monolayer PtTe2/Pb (100) interface / r2SCAN+rVV10 / unrelaxed work of separation: 0.524 J/m² / spacing: 2.881 Å / work function of the contact: 3.943 eV / change of vacuum level on adding the sheet: 0.582 eV
F-43m TiPtGe(100) on I-42m Cu2CdGeSe4(001) / r2SCAN+rVV10 / work of separation: 2.02 J/m² / shortest distance across: 2.50 Å / interface dipole: -0.10 eV
orthorhombic Ag3Sn (001)/CsCl-type TiTc (100) interface / r2SCAN+rVV10 / work of separation: 3.44 J/m² / shortest distance across: 2.77 Å / contact potential: 0.13 eV
monolayer W0.5Mo0.5S2 stacked on monolayer WSi2N4 / HSE06 with r2SCAN's spin-orbit shift / theoretical lower sheet's gap: 2.730 eV / theoretical upper sheet's gap: 2.051 eV